Simulation summary

With r2SCAN+U, we obtain for HfV3O8 (Pc) a r2SCAN+U BTE phonon MFP at 50% thermal conductivity accumulation at 300 K of 8.9 nm and a relative weight of four-phonon processes in the scattering of heat-conducting phonons at 300 K (r2SCAN+U Boltzmann transport) of 7.0 %.

Calculations on BaSrAuSb (P4/nmm) with r2SCANh yield a calculated energy band gap of 1.18 eV.

With DFT-r2SCAN, we obtain for the (10-11) surface of Ta5Nb2 (P6/mmm) a γ_surf of 2.44 J/m^2.

Calculations on GeSbSe (Cmm2) with r2SCAN+rVV10 yield a volume per atom of 29.2 Å³ per atom.

Calculations on OsIr2ZnGa2Ge2 (P-4n2) with DFT-r2SCAN yield a volume per atom of 15.0 Å³ per atom.

With DFT-r2SCAN, we obtain for WRuOs6 (P-6m2) a magnetization M of 0.00 μB/atom.

With DFT-r2SCAN, we obtain for the (21-30) surface of Hf3Ta2Si3B (P63/mcm) an electron work function of 4.45 eV.

With DFT-HSE06, we obtain for PbBiMnO4 (P2_1/c) (temperature: 300) (remark: without scattering by spins) a lattice contribution to the thermal conductivity at 300 K, maximum over all directions (Boltzmann transport, HSE06) of 1.62 W/(m K), an isotropic average of κ_l at 300 K in the absence of isotopic disorder (HSE06 Boltzmann transport calculation) of 0.98 W/(m K), a HSE06 lattice thermal conductivity in the a direction at 300 K from the phonon BTE of 0.64 W/(m K), a bb component of the lattice thermal conductivity tensor at 300 K (BTE with HSE06 force constants) of 0.69 W/(m K) and a c-axis lattice thermal conductivity at 300 K from the Boltzmann transport equation with HSE06 of 1.62 W/(m K).

With strained cells' levels (r2SCAN, without spin-orbit coupling), we obtain for ordered Hg0.25Zn0.75Sb2 (P2_1) (temperature: 600, bands: hse06, carriers: electrons, doping: 19) a deformation potential Ξ of the conduction band of 1.7 eV.

Calculations on the (100) surface of MnSiN2 (Pna2_1) with DFT-r2SCAN yield a γ_surf of 1.95 J/m^2.

With Boltzmann equation in r2SCAN, we obtain for Be2B2O5 (Cmc2_1) (temperature: 300) an average κ_L at 300 K (BTE, r2SCAN) of 64.80 W/(m K), a κ_lat along the lowest-conductivity axis (T = 300 K, r²SCAN) of 45.0 W/(m K), an anisotropy factor κ_lat(max)/κ_lat(min) at T = 300 K from the BTE with the r2SCAN meta-GGA of 1.95, a mean fractional phonon linewidth at T = 300 K from r²SCAN Boltzmann transport calculations of 0.43 % and a wave-like tunneling fraction of the lattice thermal conductivity at 300 K from the Boltzmann transport equation with r2SCAN of 0.72 %.

With DFT-r2SCAN, we obtain for TlGe2PTe4 (Cmmm) a crystal density of 6.66 g/cm^3 and a cohesive energy per atom of 2.76 eV atom⁻¹.

With DFT-r2SCAN, we obtain for Hf6NbN7 (R-3) a crystal density of 13.02 g/cm^3, an energy above the lowest-energy combination of other phases of 42 meV/atom, a cohesive energy per atom of 7.37 eV atom⁻¹ and a DOS at E_F of 0.31 per eV per atom.

With DFT-r2SCAN, we obtain for SiTe2 (Fdd2) (temperature: 300) a κ_L,c(300 K) from DFT (r2SCAN) + phonon BTE of 0.20 W/(m K).

Calculations on the (100) surface of AcAs (Fm-3m) with DFT-r2SCAN yield a valence band maximum below the vacuum level of 3.69 eV.

Calculations on V3C2H (R-3m) with DFT-PBEsol yield a crystal density of 5.88 g/cm^3 and a DOS at E_F of 0.65 per eV per atom.

With DFT-r2SCAN, we obtain for the (110) surface of SrLaNi2O6 (Fm-3m) an electron work function of 6.22 eV.

With DFT-r2SCAN, we obtain for MgCd2GeTe2Se2 (P3m1) a high-frequency dielectric constant ε_∞ (r2SCAN) of 10.11.

Calculations on the (001) surface of ordered Mg0.5Cd0.5Cl2 (P2/m) with r2SCAN+rVV10 yield a valence band maximum below the vacuum level of 8.26 eV.

With DFT-r2SCAN, we obtain for Y5Sn2Se5 (I4/mmm) a crystal density of 5.93 g/cm^3, an energy above the lowest-energy combination of other phases of 32 meV/atom, a cohesive energy per atom of 5.06 eV atom⁻¹ and a DOS at E_F of 0.27 per eV per atom.

Calculations on Zn2InOF5 (Cmmm) with DFT-HSE06 yield a calculated lowest direct bandgap of 4.10 eV.

With r2SCAN+U, we obtain for Li2CuTiO4 (C2/m) a bulk elastic modulus of 70 GPa.

With DFT-r2SCAN, we obtain for BaFeO3 (I4/mmm) a formation energy per atom of -2.21 eV atom⁻¹.

With DFT-r2SCAN, we obtain for the (110) surface of TaBeB (I41md) a γ_surf of 3.78 J/m^2.

With DFT-r2SCAN, we obtain for MgSi10C10 (P3m1) (temperature: 300) a κ_L,c(300 K) from DFT (r2SCAN) + phonon BTE of 48.52 W/(m K).

With strained cells' stresses (r2SCAN+rVV10), we obtain for TlBiS4 (P4/nbm) (temperature: 900, bands: hse06, carriers: electrons, doping: 19) a P-wave modulus M as provided to AMSET of 77 GPa.

With r2SCAN+U, we obtain for the (10-14) surface of WMoO3 (R3c) a γ_surf of 1.68 J/m^2.

With r2SCAN+rVV10, we obtain for the (112) surface of ZrTl3 (I4/mmm) (remark: perhaps lowered by a distortion) a γ_surf of 0.80 J/m^2.

Calculations on KPtBi (P2_13) with DFT-r2SCAN yield a crystal density of 7.63 g/cm^3, an energy above the lowest-energy combination of other phases of 55 meV/atom, a cohesive energy per atom of 3.31 eV atom⁻¹ and a DOS at E_F of 0.215 per eV per atom.

Calculations on Zr2Ta2O9 (Pm) with DFT-HSE06 yield a volume per atom of 14.0 Å³ per atom.

Calculations on KTlBaZn2Si2Te8 (P222) with DFT-HSE06 yield a volume per atom of 33.4 Å³ per atom.

Calculations on KF (P63/mmc) with DFT-r2SCAN yield a shear modulus of 17 GPa and an elastic modulus (E) of 45 GPa. Experimentally, KF (Fm-3m) has a shear modulus of 16.4 GPa. Experimentally, KF (NaCl structure, Fm-3m) has a Young's modulus of 42.58 GPa (polycrystal, 298 K, Voigt-Reuss-Hill average of single-crystal constants, from single-crystal elastic constants).